When extra H atom at an interstitial site near the amorphous SiO$_{2}$/amorphous InGaZnO$_{4}$ interface (5.7 Å into the amorphous SiO2 from interface 1, bonded to 1 O at charge +1, bonded to 1 Si at charge -1) is calculated with TASK (remark: one site in one model; one charge is only metastable; includes a wider rearrangement of the stack; its depth differs with its charge; the same calculation in HSE06 missed its lab check), the (+1/-1) charge transition level above the VBM of amorphous InGaZnO$_{4}$ is 2.79 eV.
When an O vacancy with added H near the interface of amorphous HfO2 on amorphous InGaZnO4 (1.0 Å into the amorphous InGaZnO4 from interface 1) is calculated with DFT-HSE06 (remark: one site in one model; one charge is only metastable; the glass itself may hold the carrier; the passivant doesn't stay bonded at the defect; includes a wider rearrangement of the stack; its depth differs with its charge; this method missed its lab check), the (+3/+1) charge transition level above the VBM of amorphous InGaZnO$_{4}$ is 3.24 eV.
When S-decorated O vacancy near the interface of amorphous Al$_{2}$O$_{3}$ on amorphous InGaZnO$_{4}$ (0.7 Å into the amorphous InGaZnO4 from interface 2) is calculated with HISS (remark: one site in one model; a metastable level in HSE06; the same calculation in HSE06 missed its lab check), the (+1/0) charge transition level above the VBM of amorphous InGaZnO$_{4}$ is 1.36 eV.